Simulation summary

HgZnTe2 (P3m1) by SevenNet-l3i5 (machine-learned potential) (remark: without LO-TO splitting) => highest optical phonon frequency at Γ 149 cm-1
InGaP2 (P3m1) by PET-OMat-S (machine-learned potential) => V/N 23.6 Å3/atom